We ran HSE06 on HfIrCu2 [P4/mmm] and found that its density of states within about 0.2 eV of the Fermi energy is 0.592 states/eV per atom and its Fermi velocity averaged over the Fermi surface is 4.285 10⁵ m/s.
We ran r2SCAN on MoIr [Cmmm] and found that its density of states within about 0.2 eV of the Fermi energy is 0.815 states/eV per atom and its Fermi velocity averaged over the Fermi surface is 3.877 10⁵ m/s.
When Na2SnSTe2 [P3m1] is calculated with r2SCAN (remark: doubtful), the density of states within about 0.2 eV of the Fermi energy is 0.518 states/eV per atom.
When tetragonal C2Y [I4/mmm] is calculated with HSE06, the density of states within about 0.2 eV of the Fermi energy is 0.223 states/eV per atom and the Fermi velocity averaged over the Fermi surface is 10.57 10⁵ m/s.
When cubic Al2Ir [Fm-3m] is calculated with PBEsol, the density of states within about 0.2 eV of the Fermi energy is 0.416 states/eV per atom, the Fermi velocity averaged over the Fermi surface is 8.516 10⁵ m/s, the ħω_p (directional average) is 7.254 eV and the direction-averaged ρλ is 8.907 10⁻¹⁶ Ω m².
When CsSrSb2As2 [Pm] is calculated with r2SCAN, the density of states within about 0.2 eV of the Fermi energy is 0.337 states/eV per atom.
When 1T-HfTe2 (at 1 GPa) is calculated with HSE06+D3(BJ), the density of states within about 0.2 eV of the Fermi energy is 0.193 states/eV per atom and the Fermi velocity averaged over the Fermi surface is 5.011 10⁵ m/s.
We ran PBEsol on cubic BHfPt3 [Pm-3m] (on the lattice of HfRh3B) and found that its density of states within about 0.2 eV of the Fermi energy is 0.727 states/eV per atom.
When EuMn2Bi2 [P-3m1] is calculated with r2SCAN+SOC (remark: not the ground state), the density of states within about 0.2 eV of the Fermi energy is 1.020 states/eV per atom, the maximum atom-resolved spin moment is 6.564 Bohr magnetons and the highest atom-resolved orbital moment m_L in absolute value is 0.230 Bohr magnetons.
When tetragonal AgCuZr2 [P4mm] is calculated with r2SCAN, the density of states within about 0.2 eV of the Fermi energy is 0.556 states/eV per atom, the Fermi velocity averaged over the Fermi surface is 4.856 10⁵ m/s, the ħω_p (directional average) is 4.606 eV, the free-carrier plasma energy in the ab plane is 4.780 eV, the c-axis Drude plasma frequency is 4.236 eV and the direction-averaged ρλ is 12.40 10⁻¹⁶ Ω m².
When rhombohedral SiSn7 [R3m] (-0.75% biaxial strain in the (11-20) plane) is calculated with PBEsol, the density of states within about 0.2 eV of the Fermi energy is 0.076 states/eV per atom, the strain energy is 0.972 meV per atom and the average in-plane stress (tensile positive) is -0.658 GPa.
When orthorhombic SnTe2 [Pnnm] is calculated with r2SCAN+SOC, the density of states within about 0.2 eV of the Fermi energy is 0.256 states/eV per atom.
We ran PBEsol on orthorhombic CuNbPt2 [Pmmm] and found that its density of states within about 0.2 eV of the Fermi energy is 0.530 states/eV per atom, its Fermi velocity averaged over the Fermi surface is 5.462 10⁵ m/s, its shear modulus (VRH average) is 99.82 GPa, its Hill Young's modulus E_H is 263.8 GPa, its polycrystalline Poisson's ratio ν (Hill average) is 0.321 and its v_L (polycrystal) is 4.945 km s⁻¹.
When tetragonal InMg2SnSr [I4mm] (+5.4% shear strain between [110] and [001]) is calculated with LDA, the density of states within about 0.2 eV of the Fermi energy is 0.265 states/eV per atom, the strain energy is 8.412 meV per atom and the shear stress τ is 1.871 GPa.
When Pd2CuAu [P4/mmm] is calculated with WC, the density of states within about 0.2 eV of the Fermi energy is 0.740 states/eV per atom and the Fermi velocity averaged over the Fermi surface is 4.260 10⁵ m/s.
We ran r2SCAN+rVV10 on orthorhombic Ge4Sn [Imma] (-1.2% biaxial strain in the (100) plane) and found that its density of states within about 0.2 eV of the Fermi energy is 0.022 states/eV per atom, its strain energy is 3.123 meV per atom and its average in-plane stress (tensile positive) is -1.733 GPa.
We ran r2SCAN on tetragonal AgGa2Ta [P4/mmm] and found that its density of states within about 0.2 eV of the Fermi energy is 0.251 states/eV per atom.
We ran PBEsol on trigonal Al3Cu4Rh [P3m1] and found that its density of states within about 0.2 eV of the Fermi energy is 0.358 states/eV per atom, its shear modulus (VRH average) is 51.16 GPa, its Hill Young's modulus E_H is 136.7 GPa, its C11 is 206.2 GPa, its C12 is 101.3 GPa and its C13 is 96.15 GPa.
When orthorhombic BaSb2SnZn [Cmc2_1] is calculated with HSE03, the density of states within about 0.2 eV of the Fermi energy is 0.087 states/eV per atom.
We ran r2SCAN on hexagonal AuLaSn [P6_3/mmc] and found that its density of states within about 0.2 eV of the Fermi energy is 0.442 states/eV per atom, its ħω_p (directional average) is 1.668 eV, its free-carrier plasma energy in the ab plane is 1.955 eV, its c-axis Drude plasma frequency is 0.835 eV, its direction-averaged ρλ is 88.25 10⁻¹⁶ Ω m² and its product of resistivity and electron mean free path in the ab plane is 66.24 10⁻¹⁶ Ω m².
We ran HSEsol on trigonal GeNi2Zn2 [P-3m1] (remark: doubtful: the average over energy may be far from the value at the Fermi level itself, and can even change the other way) and found that its density of states within about 0.2 eV of the Fermi energy is 0.326 states/eV per atom.
When MoTaN [P4/nmm] (on the lattice of ZrTaN) is calculated with WC, the density of states within about 0.2 eV of the Fermi energy is 0.654 states/eV per atom.
When tetragonal Ge2LaMg [P4/mmm] (on the lattice of MgLaSn2) is calculated with r2SCAN, the density of states within about 0.2 eV of the Fermi energy is 0.528 states/eV per atom and the Fermi velocity averaged over the Fermi surface is 7.111 10⁵ m/s.
When hexagonal Cd2Mg3Sr [P6/mmm] is calculated with HSE06, the density of states within about 0.2 eV of the Fermi energy is 0.418 states/eV per atom.
We ran r2SCAN+SOC on LaPtGa3 [I4mm] and found that its density of states within about 0.2 eV of the Fermi energy is 0.419 states/eV per atom.
We ran PBEsol on ScCu4Ga [Cmmm] (on the lattice of YCu4Ga) and found that its density of states within about 0.2 eV of the Fermi energy is 0.544 states/eV per atom, its ħω_p (directional average) is 5.873 eV and its direction-averaged ρλ is 9.076 10⁻¹⁶ Ω m².
We ran revTPSS on cubic Pt7Ru [Fm-3m] and found that its density of states within about 0.2 eV of the Fermi energy is 1.572 states/eV per atom.
We ran LDA on NbO-type MoN and found that its density of states within about 0.2 eV of the Fermi energy is 0.379 states/eV per atom.
When Rh2Ni3 [Immm] (-1.5% biaxial strain in the (100) plane) is calculated with PBEsol, the density of states within about 0.2 eV of the Fermi energy is 1.847 states/eV per atom, the maximum atom-resolved spin moment is 0.000 Bohr magnetons, the strain energy is 5.016 meV per atom and the spin polarization near the Fermi level is -4.12 %.
When hexagonal CuHf4N2Zn [P-6m2] is calculated with r2SCAN+SOC, the density of states within about 0.2 eV of the Fermi energy is 0.534 states/eV per atom.
We ran r2SCAN on LiTi2Ir3 [P4/mmm] and found that its density of states within about 0.2 eV of the Fermi energy is 0.322 states/eV per atom.
We ran r2SCAN on orthorhombic CuO3Sr2 [Immm] (-2% biaxial strain in the (010) plane) and found that its density of states within about 0.2 eV of the Fermi energy is 0.109 states/eV per atom, its strain energy is 7.959 meV per atom and its average in-plane stress (tensile positive) is -4.577 GPa.